rev-vdW-DF2 gives an adlayer of Cp on Si-terminated TiSi(210) (axes b < c < a) (periodic surface cell of 1.95 square nanometres) (remark: a forced packing, past saturation) a work function (4.6 per nm²) of 4.44 eV and a mean Bader charge per adsorbate (4.6 per nm²) of -0.55 e. HSE06-D3(BJ)//r2SCAN+rVV10 gives the reaction [C4H9S]* + Ru(tmm)(CO)3 → [C4H9S]Ru(tmm)(CO)2* + CO (Ru(tmm)(CO)3 = tricarbonyl(trimethylenemethane)ruthenium) at a full inhibitor layer of butanethiol (bound by BuSH + OH* → C4H9S* + H2O; 5.2 per nm²), less one molecule per cell, on a-InGaZnO4 (6.9 OH/nm²) (1.16 nm² periodic slab model) (remark: not checked against measurements; one patch of a glass that a learned potential made; the slab has a lower form) a reaction energy (from the separated reactants to the adsorbed products) of 1.50 eV. ωB97M-V//r2SCAN+rVV10 with a CCSD(T) cluster correction predicts that the reaction SiH2Cl* → SiH* + HCl(g) (elimination from an adsorbed fragment; the group's Cl leaves with one of its own H atoms) at the two atoms of one dimer (Si-SiH2Cl and Si-H) on 2×1-reconstructed Si(001), otherwise H-terminated (2.36 nm² simulation cell) (remark: not checked against measurements) has an activation barrier (from the start of the path) of 3.17 eV and a reverse barrier (from the adsorbed products) of 0.45 eV. rev-vdW-DF2 predicts that the dissociation of Zn(acac)* into Zn* and acac* on Ir(111) (acac: acetylacetonate) (remark: this method puts whole depositions too far uphill) has a reaction energy (each species adsorbed separately) of 0.21 eV. rev-vdW-DF2 predicts that CH2C(O)CC(CH)O(ads) → CH2C(O)CC(C)O(ads) + H(ads) on the Mo(110) surface (remark: this method missed its lab check) has an activation barrier from the adsorbed reactant of 0.79 eV. LAK + Landauer transport predicts that Mg at the symmetric tilt GB in hcp Ru with boundary plane (10-11) and tilt axis [1-210] (on Ru sites, solute coverage 7.6 atoms/nm²) (remark: the same calculation in r2SCAN missed its lab check on pure metals' clean boundaries; may not be converged) has a specific resistance added to the clean boundary's of 0.797 fΩ m², a specific resistance of 1.08 fΩ m², a mean electron reflection probability of 63.8 % and a Landauer conductance per area of 0.5887 ×10¹⁵ S/m². r2SCAN+rVV10 gives TiCl4 on unpassivated, bare W(110) (coverage 0.88 × 10¹⁴ cm⁻², molecular state) (remark: at best metastable, as a reacted form is lower in r2SCAN+rVV10) a deformation energy of the surface of 0.31 eV, a deformation energy of the adsorbate of 3.23 eV, an interaction energy of the deformed adsorbate and surface of -7.32 eV, a nonlocal dispersion term of the adsorption energy of -0.78 eV, a zero-point energy change on adsorption of 0.01 eV and a highest harmonic wavenumber of the adsorbate of 332 cm-1. ωB97M(2)//PBE0-D3(BJ) gives the gas-phase reaction Li(NMe2) → Li + NMe2 (remark: not checked against measurements) a bond dissociation enthalpy at 298 K of 237.1 kJ/mol. r2SCAN+rVV10 gives ZrCl4 on dried a-SiO2, free OH density 1.4 × 10¹⁴ cm⁻², with strained, exposed Si (coverage 0.69 × 10¹⁴ cm⁻², molecular state) (remark: one small patch, and a learned potential made the glass; the surface is metastable, as it has a lower form; at best metastable, as a reacted form is lower in r2SCAN+rVV10) a net Bader charge on the adsorbate of -0.01 e and a vacuum level shift on adsorption of 0.28 eV. r2SCAN ΔSCF on r2SCAN+rVV10 geometries predicts that a surface Al atom (bonded to F and 4 O, and to O of the adsorbate; 1.7 Å below the adsorbate-free surface's top heavy atom) beside intact adsorbed H2O on a-Al2O3 with F coverage of 7.2 nm⁻² (surface concentration Γ = 0.90 nm⁻²) (remark: its lab check passed, but had no case like this; one small patch, and a learned potential made the glass; the surface is metastable, as it has a lower form; a bond of the surface opens) has a core-level Al 2p3/2 binding-energy shift (relative to the substrate's own line) of 0.75 eV, an initial-state part of the Al 2p3/2 shift (relative to the substrate's own line) of 0.49 eV and a final-state (screening) part of the Al 2p3/2 shift (relative to the substrate's own line) of 0.26 eV. RPBE on rescaled r2SCAN geometries predicts that one boron atom captured by a single vacancy in Cu (copper) (space group Fm-3m) (equilibrium vacancies, 1 bar B2H6 + 1 bar H2, compound formation excluded) (remark: not checked against measurements; beyond the dilute limit, so only a formal value) has a log10 of the solubility in B atoms per host atom (800 °C) of -1.6. r2SCAN-D4//ωB97X-D3(BJ) gives gaseous OCH2CF3 (name: 2,2,2-trifluoroethoxyl radical) (remark: this method's mean absolute error is over its lab check's limit) an adiabatic electron affinity of 2.36 eV. r2SCAN-D4//ωB97X-D3(BJ) predicts that gaseous Co(C2H4) (name: (ethylene)cobalt) (remark: a ground state's spin is unsure) has an electronic energy of the quartet relative to the doublet of 0.06 eV. r²SCAN predicts that an O atom (bonded to 2 In and 1 Ga; 3.90 Å from the defect) at interstitial H (charge -1; as H on metal; nearest metals Ga at 1.6 Å, In at 1.9 Å, Ga at 2.7 Å, Zn at 3.1 Å and Ga at 3.2 Å) in amorphous indium gallium zinc oxide with an atomic ratio of In:Ga:Zn = 2:2:1 (remark: such values missed their lab check; a learned potential made the glass; usually not the lowest form at this charge) has a quadrupole coupling C_Q of ¹⁷O of 3.74 MHz and a field-gradient asymmetry η of 0.81. r²SCAN gives an O atom (bonded to 1 In, 1 Ga and 1 Zn; 3.06 Å from the defect) at interstitial H (charge -1; as H on metal; nearest metals In at 1.9 Å, Ga at 2.0 Å, Ga at 2.1 Å, Ga at 2.8 Å and Zn at 3.4 Å) in amorphous indium gallium zinc oxide with an atomic ratio of In:Ga:Zn = 4:2:3 (remark: such values missed their lab check; a learned potential made the glass; usually not the lowest form at this charge) a quadrupole coupling C_Q of ¹⁷O of 4.91 MHz and a field-gradient asymmetry η of 0.62. r2SCAN+rVV10 gives Ti-alloyed polar Pca2₁ HfO2 with Ti on 6.25% of cation sites (in-plane lattice fixed to the polar phase's (111) plane at -1% biaxial strain, most stable orientation of this phase, one Hf30Ti2O64 special quasirandom structure) a mean Bader charge of Ti of 2.36 e, a mean Bader charge of Hf of 2.73 e and a mean Bader charge of O of -1.35 e. r2SCAN on r2SCAN+rVV10 geometries predicts that an O atom (in a molecule with no bond to the surface; bonded to C; accepting an H bond from N) of intact adsorbed HCOOH on (0001)-oriented β-Si3N4 with surface concentrations of 6.0 × 10¹⁴ NH2/cm² and 6.0 × 10¹⁴ NH/cm² (surface concentration Γ = 0.67 nm⁻²) has a Bader charge of O (ground state) of -1.22 e, a Bader charge of O (with the core hole, counting its charge) of -0.68 e and an adsorbate's gain of Bader electrons with the core hole (which overstates the charge transfer) of 0.11. TASK on r2SCAN geometries predicts that hexagonal ZnO (P63mc) in which Ta substitutes for 2.08% of the Zn (dopant concentration 8.8×10²⁰ cm⁻³) (ordered neutral dopants, r2SCAN lattice parameters of the pristine host, site symmetry 3m, spin-orbit coupling neglected) (remark: not checked against measurements) has a Fermi level above the conduction band edge (undoped host with as many electrons in rigid bands) of 0.979 eV and a density of states at the Fermi level (undoped host with as many electrons in rigid bands) of 1.7e+21 per eV per cm³. ωB97M-V//ωB97X-D3(BJ) predicts that the gas-phase dissociative ionization e⁻ + iPr-fmd → (CH3)2CHNCNCH(CH3)2 + H⁺ + 2 e⁻ (parent molecule: the neutral radical of the N,N'-diisopropylformamidinato ligand) (remark: not checked against measurements) has a thermochemical threshold energy at 0 K of 14.90 eV. B2GP-PLYP-D3(BJ)//ωB97X-D3(BJ) predicts that the Ni(CO)⁺ + C2H4 + 2e⁻ channel in electron ionization of gas-phase Ni(C2H4)(CO) (remark: not checked against measurements) has a thermochemical threshold energy at 0 K of 10.46 eV. PBE0-D3(BJ) on r2SCAN+rVV10 geometries gives the reaction Si-N + HF → Si-F + H-N of one molecule with one Si-N bond in hydrogenated amorphous silicon nitride (SiN:H) with 20% H (modelled as Si44N62H26) (at one 1.78 Å bond picked for a low transition state, with the attacked Si bonded to 4 N, and the leaving N to 1 H and 2 Si at angles of 112° and 133° to the bond) (remark: the glass is a bond-switching model) a computed gap of the cell at Γ (before the molecule comes) of 5.71 eV and a computed gap of the cell at Γ (with the molecule beside it, before it reacts) of 5.80 eV. rev-vdW-DF2 gives dissociation of adsorbed SiH2Cl2 into adsorbed SiHCl2 and an adsorbed H atom on Si-terminated MnP-type RhSi(011) (axes b < a < c) a Si-H distance in the transition state (breaking bond) of 1.59 Å, a magnitude of the transition state's imaginary frequency (rigid slab) of 28 cm-1, a net Bader charge on the adsorbate in the transition state of -0.07 e and a zero-point correction to the forward barrier of -0.01 eV. r2SCAN+rVV10 gives the reaction P=O + NH3 → P(NH2)-OH of one molecule with one P=O bond in glassy phosphosilicate network of composition Si32P4O74 with 0.125 P atoms per Si (at one 1.45 Å bond picked for a low transition state, with the attacked P bonded to 4 O, and the double bond's O to 1 P, at the transition state) (remark: the glass is a bond-switching model) an imaginary wavenumber with the rest of the glass held still of 1353 cm-1, a distance from the attacked P to the double bond's O of 1.56 Å, a distance from the attacked P to the molecule's N of 1.86 Å, a distance from the molecule's N to the transferred H of 1.30 Å and a distance from the double bond's O to the transferred H of 1.24 Å. optB88-vdW//PBE0-D3(BJ) gives the gas-phase reaction CH2C(OH)CHCO → CH2CCCO + H2O (remark: the same calculation in ωB97M-V missed its lab check on main-group barriers) an activation enthalpy at 298 K (one step) of 233.4 kJ/mol. PBEsol predicts that polar orthorhombic (Pca21) Hf0.5Zr0.5O2 ((001) film at +3% biaxial strain, one quasi-random Hf16Zr16O64 cell, single domain, axis 1 the long one and 3 along the polarization as counted from fluorite) (remark: not checked against measurements) has a piezoelectric constant e33 of -2.46 C/m², a piezoelectric constant e31 of -3.84 C/m², a piezoelectric constant e32 of -2.28 C/m², a piezoelectric constant e15 of -0.79 C/m² and a piezoelectric constant e24 of 0.39 C/m². r²SCAN predicts that a Ga atom (bonded to 5 O; 3.75 Å from the defect) at an O vacancy (charge +2; the missing O was bonded to 2 In and 1 Ga; nearest metals Ga at 2.1 Å, In at 2.4 Å, In at 2.7 Å, Ga at 3.0 Å and Ga at 3.4 Å) in amorphous ternary oxide containing indium and gallium in a mole ratio of 1 to 2 (remark: not checked against measurements; a learned potential made the glass; without the cell's charged background, about 0.2 eV higher per unit of positive charge; with the core hole its sign may differ) has an initial-state Ga 1s binding-energy shift (relative to its element's mean in the defect-free film) of 0.41 eV and an initial-state Ga 1s binding-energy shift (relative to the same atom without the defect) of 0.40 eV. ωB97M-V/SMD//B3LYP-D4 predicts that the aqueous cleavage of the Si-O bond of SiF3-OSiH3 (a cluster model of SiO2) by water (3 further explicit waters, in pure water, associative path) (remark: this method missed its lab check) has an electronic energy of the product complex relative to the separated reactants of -34.7 kJ/mol. PBE0-D3(BJ)//ωB97X-D3(BJ) predicts that the gas-phase dissociative ionization e⁻ + SnMe3(vinyl) → SnMe2(vinyl)⁺ + CH3 + 2 e⁻ (remark: not checked against measurements) has a thermochemical threshold energy at 0 K of 9.11 eV. RPBE//r2SCAN+rVV10 gives the removal of one surface atom as H2O(g) on hydroxylated monoclinic HfO2(001), with 7.6 bridging OH per nm², after adsorbing 0.9 HF per nm² (1.05 nm² cell) (remark: not checked against measurements; an upper bound) a removal energy (at the easiest site found, with any ligands taken from the surface) of 0.63 eV. ωB97M-V//r2SCAN+rVV10 predicts that the reaction Hf* + F* + SiCl4(g) → HfCl* + SiFCl3(g) at a top Hf atom (originally bonded to 6 F) on amorphous HfOF2 (1.39 nm² cell) (remark: not checked against measurements; one site of one small amorphous model) has a reaction energy of the ligand's uptake of -0.27 eV. ωB97X-D3(BJ) gives the protolytic elimination of CH4 from Ga(CH3)3 + N2H4 to form Ga(NH2NH)(CH3)2 in the gas phase a Ga-C distance (reacting bond in the first reactant) of 1.97 Å, a Ga-C Mayer bond order (reacting bond in the first reactant) of 1.03, a Hirshfeld charge on the Ga in the first reactant of 0.52 e, a H-N distance (reacting bond in the second reactant) of 1.02 Å and a H-N Mayer bond order (reacting bond in the second reactant) of 0.99. ωB97M-V/SMD//B3LYP-D4 with 12 explicit outer waters plus a DLPNO-CCSD(T) correction found without them predicts that the aqueous half-reaction [Au(OH)3(H2O)] + 2 H⁺ + 2 e⁻ ⇌ [Au(OH)(H2O)] + 2 H2O (remark: the method's mean absolute error on like measurements is 0.09 V) has a standard reduction potential vs SHE of 1.25 V.